Computed values

crystal  space group  method  shear modulus [GPa]  Young's modulus [GPa]
Tl3HgCdTa3O14  C2/c  PBEsol  58  154
Mg₅In₂Ga₄O₈(PO₄)₄  C2/m  r2SCAN  68  173
VNiB₃  Cmcm  PBEsol  179  446
HoSnGe  Cmcm  r2SCAN  46  115